| Compound | Symmetry | Case | Functional | Result |
|---|---|---|---|---|
| TiAg3 | Pm-3m | (111) surface, 4.7 Å film | PBEsol | mean distance to the nearest neighbour 2.691 Å; distance between the film's outermost nuclei 2.643 Å; shortest distance between two atoms 2.691 Å |
| (1 0 0)-oriented manganese aluminium boride MAB phase surface | Cmmm | 8.7 Å thick | PBE | mean distance to the nearest neighbour 2.009 Å; distance between the film's outermost nuclei 7.384 Å; shortest distance between two atoms 1.743 Å |
| (11-20)-oriented wurtzite boron nitride surface | - | 8.9 Å thick | PBE | mean distance to the nearest neighbour 1.513 Å; distance between the film's outermost nuclei 7.582 Å; shortest distance between two atoms 1.417 Å |
| 2H-WSSe | P63mc | sheet, 3 layers | r²SCAN+D3(BJ) | mean distance to the nearest neighbour 2.450 Å; height between the outermost atoms 16.01 Å; mean spacing of the layers 6.390 Å |
| (1 1 0)-oriented cubic zinc telluride surface | F-43m | 12.7 Å thick | LDA | mean distance to the nearest neighbour 2.557 Å; distance between the film's outermost nuclei 10.98 Å; shortest distance between two atoms 2.535 Å |
| (1 0 0)-oriented tetragonal PbAu$_2$Ca$_2$ surface | P4/mbm | 7.9 Å thick | PBEsol | mean distance to the nearest neighbour 2.936 Å; distance between the film's outermost nuclei 6.244 Å; shortest distance between two atoms 2.851 Å |
| alpha-Ti | P63/mmc | (0001) surface, 9.3 Å film | PBE | mean distance to the nearest neighbour 2.738 Å; distance between the film's outermost nuclei 6.747 Å; shortest distance between two atoms 2.738 Å |
| (0 1 0)-oriented orthorhombic HfTi$_2$CN$_2$ surface | Immm | 8.9 Å thick | PBE | mean distance to the nearest neighbour 2.119 Å; distance between the film's outermost nuclei 6.697 Å; shortest distance between two atoms 2.019 Å |
| (10-10)-oriented trigonal Sn$_3$CuAu$_2$ surface | P-3m1 | 11.1 Å thick | PBEsol | mean distance to the nearest neighbour 2.671 Å; distance between the film's outermost nuclei 9.546 Å; shortest distance between two atoms 2.589 Å |
| (0 0 1)-oriented monoclinic NiRuMo surface | C2/m | 12.0 Å thick | r²SCAN | mean distance to the nearest neighbour 2.517 Å; distance between the film's outermost nuclei 10.18 Å; shortest distance between two atoms 2.458 Å |
| (0 1 0)-oriented orthorhombic W$_2$GeSi$_3$ surface | Cmmm | 7.9 Å thick | PBEsol | mean distance to the nearest neighbour 2.544 Å; distance between the film's outermost nuclei 7.115 Å; shortest distance between two atoms 2.459 Å |
| (1 0 0)-oriented tetragonal dicopper antimonide surface | P4/nmm | 7.9 Å thick | PBEsol | mean distance to the nearest neighbour 2.521 Å; distance between the film's outermost nuclei 6.100 Å; shortest distance between two atoms 2.462 Å |
| tetragonal Ge$_2$CO$_2$ | I-4m2 | ultrathin sheet, 1 monolayer | PBE+D3(BJ) | mean distance to the nearest neighbour 1.856 Å; height between the outermost atoms 4.239 Å; lattice constant a 3.124 Å |
| (11-20)-oriented rhombohedral InGdN$_2$ surface | R-3m | 3.5 Å thick | PBE | mean distance to the nearest neighbour 2.157 Å; distance between the film's outermost nuclei 1.712 Å; shortest distance between two atoms 2.141 Å |
| KVSe2 | C2/c | (001) surface, 10.4 Å film | PBEsol | mean distance to the nearest neighbour 2.543 Å; distance between the film's outermost nuclei 8.724 Å; shortest distance between two atoms 2.244 Å |
| (11-20)-oriented trigonal GeSiCSn surface | P3m1 | 5.6 Å thick | PBE | mean distance to the nearest neighbour 2.059 Å; distance between the film's outermost nuclei 4.717 Å; shortest distance between two atoms 1.774 Å |
| (1 1 0)-oriented tetragonal NiCoFe$_2$ surface | P4/mmm | 6.1 Å thick | LDA | mean distance to the nearest neighbour 2.354 Å; distance between the film's outermost nuclei 4.079 Å; shortest distance between two atoms 2.305 Å |
| (1 0 0)-oriented tetragonal CuBaTeF surface | P4/nmm | 4.3 Å thick | LDA | mean distance to the nearest neighbour 2.523 Å; distance between the film's outermost nuclei 3.550 Å; shortest distance between two atoms 2.506 Å |
| (1 0 0)-oriented tetragonal NiCoHfSi$_2$ surface | I-4m2 | 3.7 Å thick | PBE | mean distance to the nearest neighbour 2.257 Å; distance between the film's outermost nuclei 3.044 Å; shortest distance between two atoms 2.208 Å |
| (1 0 0)-oriented orthorhombic Al$_3$In$_2$P$_5$ surface | Imm2 | 4.0 Å thick | PBEsol | mean distance to the nearest neighbour 2.339 Å; distance between the film's outermost nuclei 2.964 Å; shortest distance between two atoms 2.295 Å |
| (11-20)-oriented hexagonal tantalum monocarbide surface | P6$_3$/mmc | 7.4 Å thick | PBE | mean distance to the nearest neighbour 2.103 Å; distance between the film's outermost nuclei 5.682 Å; shortest distance between two atoms 2.090 Å |
| (11-20)-oriented hexagonal molybdenum monophosphide surface | P6$_3$/mmc | 4.8 Å thick | PBEsol | mean distance to the nearest neighbour 2.360 Å; distance between the film's outermost nuclei 3.398 Å; shortest distance between two atoms 2.293 Å |
| wurtzite InN | P63mc | (11-20) surface, 5.2 Å film | LDA | mean distance to the nearest neighbour 2.066 Å; distance between the film's outermost nuclei 3.562 Å; shortest distance between two atoms 2.040 Å |
| (1 1 0)-oriented CuAu-type BiNa surface | - | 4.8 Å thick | r²SCAN | mean distance to the nearest neighbour 3.210 Å; distance between the film's outermost nuclei 2.607 Å; shortest distance between two atoms 3.099 Å |